[DFT (r2SCAN)] CaPbF6 in Fm-3m: elastic shear modulus = 22.4 GPa, elastic modulus (E) = 59.4 GPa, Poisson's ratio ν = 0.33, calculated density = 3.74 g/cm³, K = 56.9 GPa, universal anisotropy index A^U = 8.9